According to PBEsol, a dilute Sc solute in Ti3GaC (space group Cmcm) has a heat of solution of Sc of 0.05 eV, a heat of solution of Sc at saturation of 0.38 eV and a change of volume by one atom of Sc of 4.6 Å³. According to r²SCAN, a dilute Sc solute in TaNbW (space group Fmm2) has a heat of solution of Sc of 0.85 eV, a heat of solution of Sc at saturation of 0.85 eV and a change of volume by one atom of Sc of 5.4 Å³. At the r²SCAN level, scandium dissolved at low concentration in Zr₇N₈ (space group P-1, triclinic) shows a heat of solution of Sc of -3.39 eV, a heat of solution of Sc at saturation of 0.16 eV and a change of volume by one atom of Sc of -1.5 Å³. According to r²SCAN, scandium dissolved at low concentration in Hf₆N₅ (space group C2/m, monoclinic) has a heat of solution of Sc of -1.17 eV, a heat of solution of Sc at saturation of -0.03 eV and a change of volume by one atom of Sc of -0.4 Å³.